Simulation summary

Within r2SCAN+rVV10, a metal-ferroelectric-metal stack of (111)-oriented Pca2_1 Hf₀.₅Zr₀.₅O₂ and Ir(111) electrodes at zero bias (6 cation planes thick, ordered alloy, fcc Ir strained to fit the film, abrupt single-domain model, polarization counted from cubic fluorite, with 1/2 N added for each outermost cation at its top interface, polarized away from the top interface) (remark: not checked against measurements; includes any change in the interface's reconstruction) is found to have an energy change from the stoichiometric interface (relative to N2 at 0 K, uncorrected) of 0.31 eV per N added. a shorted capacitor of polar (Pca21) ZrO2 (001) between W(110) electrodes (8 cation planes thick, bcc W strained to fit the film, abrupt single-domain model, polarization counted from cubic fluorite, with 1/2 N added for each outermost cation at its top interface, polarized toward the top interface) was studied in RPBE on r2SCAN+rVV10 geometries (remark: not checked against measurements; includes any change in the interface's reconstruction), where its energy change from the stoichiometric interface (relative to N2 at 0 K, uncorrected) equals -1.47 eV per N added.